Calculated properties

lanthanum iridium germanide (LaIr₃Ge₂) (P6/mmm, No. 191) / DFT-r2SCAN / hyperbolic bandwidth: 0.36 eV / mean interband ε″ (800–2500 nm): 24